Simulation summary

(101)-oriented α-cristobalite SiO₂ with a single-silanol surface concentration of 4.9 × 10¹⁴ cm⁻², surface O atom (bonded to Si, and to Ru of the adsorbate; 0.5 Å below the adsorbate-free surface's top heavy atom) beside the adsorbed product of the step O-Ru(C5H5)(CO)2* + H2O → O-Ru(OH)(CO)2* + CpH (earlier: RuCpEt(CO)2 binds at O-H and loses Et as C2H6), surface concentration Γ = 0.61 nm⁻²
functional: r²SCAN+rVV10
remark: the product may have lower forms
O–Si bond length: 1.60 angstrom
substrate–adsorbate bond distance d(O–Ru): 2.03 angstrom